Pr₂Zr₂O₅S₂ in #139, at 7.5 GPa by DFT (r2SCAN) (remark: doubtful: the cell isn't fully relaxed) => largest spin moment on one atom 1.860 μB
Ge₂MnSe₄ in #12, spins parallel by hybrid DFT (HSE06) => largest spin moment on one atom 3.975 μB
PbPr₂Sc₂O₇ in #139, at 6 GPa by hybrid DFT (HSE06) => largest spin moment on one atom 1.900 μB
CuCoC4N4Se4 in I-4 by HISS => largest spin moment on one atom 2.522 μB
Na₂FeGeS₄ in #5, spins parallel by DFT-PBEsol => largest spin moment on one atom 3.153 μB
CmCl₃ in #176, +2.4% shear strain between [11-20] and [1-100] by hybrid DFT (HSE06) => largest spin moment on one atom 6.782 μB
Cs₂Li₂RhO₄ in #71 by SCAN+rVV10 => largest spin moment on one atom 0.543 μB
TlMnF3 in Pm-3m, -1% uniaxial strain along [001] by AM05 => largest spin moment on one atom 4.509 μB [lab value: unstrained TlMnF3 (cubic perovskite, Pm-3m): ordered moment 4.9 μB (for Mn, 4.2 K, neutron diffraction)]
Eu₂H₃F in #164 by hybrid DFT (HSE06) => largest spin moment on one atom 6.790 μB
Fe₂Cr₃O₁₂ in #14 by DFT (r2SCAN) (remark: not the ground state) => largest spin moment on one atom 3.972 μB
Al₂IrCrO₈ in #65 by hybrid DFT (HSE06) => largest spin moment on one atom 2.041 μB
cubic perovskite AgNiF₃ by mBJ => largest spin moment on one atom 1.834 μB
Cs₂LiCrH₆ in #164, on the lattice of Rb2LiCrH6 by DFT (LDA) => largest spin moment on one atom 2.810 μB
BaMnZnF₆ in #149 by mBEEF => largest spin moment on one atom 4.639 μB
Mg6RuS6O2 in I4/mmm by TM => largest spin moment on one atom 1.465 μB
CrPd₂O₆ in #12, spins alternating (110) planes by hybrid DFT (HSE06) => largest spin moment on one atom 2.016 μB
Rh₂Co in #8, spins parallel by DFT (LDA) => largest spin moment on one atom 1.629 μB
U₃O₈ (triuranium octoxide) in #65, started as Cmmm by OFR2 => largest spin moment on one atom 0.762 μB
SrFeSb₂O₆ in #146 by hybrid DFT (HSE06) (remark: doubtful: the run may have ended in a false, metastable or unconverged electronic or spin state) => largest spin moment on one atom 3.799 μB
CsRb2RhO4 in I-4m2 by hybrid DFT (HSE06) => largest spin moment on one atom 0.923 μB
PbFeC2O6 in R-3m by LAK => largest spin moment on one atom 3.690 μB
EuNiGe₃ in #107, on the lattice of EuPtGe3 by DFT-PBEsol => largest spin moment on one atom 6.504 μB
BaCu₃O₄ in #65, -2.25% uniaxial strain along [100] by DFT (r2SCAN) (remark: doubtful) => largest spin moment on one atom 0.518 μB
KNaPuCl₆ in #8 by hybrid DFT (HSE06) => largest spin moment on one atom 4.248 μB
Cr₂AgS₄ in #227, spins up-up-down-down by AM05 => largest spin moment on one atom 2.628 μB, energy relative to the parallel start 114.2 meV per Cr atom
LiMnAu₂ in #225, spins parallel by DFT (LDA) => largest spin moment on one atom 3.750 μB
BaIrGeO₆ in #149, -1% biaxial strain in the (0001) plane by hybrid DFT (HSE06) => largest spin moment on one atom 1.588 μB
MnTiF6 in Fm-3m by PBEsol+SOC => largest spin moment on one atom 4.517 μB, largest orbital moment on one atom, in size 0.001 μB
H₄MnO₂Cl₂ in #12, -3% uniaxial strain along [001] by hybrid DFT (HSE06) (remark: not the ground state) => largest spin moment on one atom 4.588 μB
BeFe₂Si in #225 by hybrid DFT (HSE06) => largest spin moment on one atom 0.779 μB
La₃MnAlS₇ in #173, spins alternating (0001) planes by LDA+U => largest spin moment on one atom 4.391 μB
MnAl₂Pb in #194 by DFT-PBEsol (remark: doubtful) => largest spin moment on one atom 0.210 μB